HfO2 [Pca21, no. 29], pair made of a substitutional Si impurity at the Hf site and a substitutional F impurity at the O site (Si_{Hf}–F_{O}), S = 1/2 center of charge 0 and roughly C1 symmetry, on the O site coordinated by 3 Hf at 2.10 Å on average; HSE06 hybrid DFT (remark: this charge is never the stable one; the electron may be partly the host's own); total fluorine spin population 0.04 electrons; total hafnium spin population 0.04 electrons; total oxygen spin population 0.32 electrons; total silicon spin population 0.60 electrons